Simulation summary

At the harmonic transition-state theory on RPBE//rev-vdW-DF2 level, the splitting of surface-bound CH3CH2OH into surface-bound CH2CH2OH and H on the molybdenum (110) surface already carrying 2.3 cyclopentadienyl ligands per square nanometer (supercell area of 1.75 nm²) (remark: any barrier to entering the layer is left out) shows a log10 of the reactive sticking probability at 300 °C, assuming no blocking by the layer of -15.9.
At the harmonic transition-state theory on r2SCAN+rVV10//rev-vdW-DF2 level, the reaction Ir(MeCp)(cod)* → Ir(MeCp)* + cod* on Ir(211) precovered with 5.5 H per nm² (1.82 nm² cell, cod: 1,5-cyclooctadiene) (remark: the same calculation in rev-vdW-DF2 missed its lab check on clean surfaces' barriers; the barrier may be far too high, as the path may not begin at the reactant's lowest pose; a lower path may have been missed; any barrier to entering the layer is left out; may be too fast, as any rise to the separated fragments isn't counted) shows a log10 of the reactive sticking probability at 300 °C, assuming no blocking by the layer of 0.0.
According to harmonic transition-state theory on r2SCAN+rVV10//rev-vdW-DF2, the surface reaction SiHCl3_ad → SiCl3_ad + H_ad on Si-terminated WSi2(112) (tetragonal phase) in the presence of 8.0 coadsorbed Cl per nm² (supercell area of 1.24 nm²) (remark: the same calculation in rev-vdW-DF2 missed its lab check on clean surfaces' barriers; the surface itself rearranges; counts from the reactant's rearranged layer; the top may be too high, as its layer is in a higher form than the reactant's; may include a further rebuilding of the surface; may be too fast, as any rise to the separated fragments isn't counted) has a log10 of the reactive sticking probability at 300 °C, assuming no blocking by the layer of -26.0.
According to harmonic transition-state theory on r2SCAN+rVV10//rev-vdW-DF2, the reaction Ni(CH2CHCH2)(Cp)* → Ni(CH2CHCH2)* + (Cp)* on Ni/Si-terminated NiSi(111) precovered with 2.6 N(CH3)2 per nm² (supercell area of 1.16 nm²) (remark: the same calculation in rev-vdW-DF2 missed its lab check on clean surfaces' barriers; the barrier may be too high, as the path starts above the reactants' lowest state; the layer rearranges into a higher form than its reference, and a lower one may exist; any barrier to entering the layer is left out; may be too fast, as any rise to the separated fragments isn't counted) has a log10 of the reactive sticking probability at 300 °C, assuming no blocking by the layer of -0.9.
At the harmonic transition-state theory on optB88-vdW//rev-vdW-DF2 level, the surface reaction MoO2Cl2_ad → MoO2Cl_ad + Cl_ad on Si-terminated Mo3Si(110) in the presence of 17.7 coadsorbed Mo per nm² (supercell area of 1.35 nm²) (remark: the same calculation in rev-vdW-DF2 missed its lab check on clean surfaces' barriers; may be too fast, as any rise to the separated fragments isn't counted) shows a log10 of the reaction probability per incident gas molecule at 300 °C of 0.0.
According to harmonic transition-state theory on rev-vdW-DF2, O2 dissociation (O2* → 2 O*) on Rh(111) with 3.0 preadsorbed PF3 per nm² (supercell area of 1.01 nm²) (remark: this method missed its lab check on clean surfaces' barriers; any barrier to entering the layer is left out) has a log10 of the reactive sticking probability at 300 °C, assuming no blocking by the layer of 0.0.
At the harmonic transition-state theory on optB88-vdW//rev-vdW-DF2 level, HCOOH* → HCO* + OH* on CH2CHCH2/Ru(0001) (CH2CHCH2 precoverage = 2.9 nm⁻²) (supercell area of 1.02 nm²) (remark: the same calculation in rev-vdW-DF2 missed its lab check on clean surfaces' barriers; any barrier to entering the layer is left out) shows a log10 of the reactive sticking probability at 300 °C, assuming no blocking by the layer of 0.0.
At the harmonic transition-state theory on RPBE//rev-vdW-DF2 level, the Si2Cl6* → 2 SiCl3* step on the Si-terminated CoSi2(111) surface at a precoverage of 3.6 CO per nm² (supercell area of 1.12 nm²) (remark: only an estimate, as no saddle converged; may be too fast, as any rise to the separated fragments isn't counted) shows a log10 of the reactive sticking probability at 300 °C, assuming no blocking by the layer of -27.5.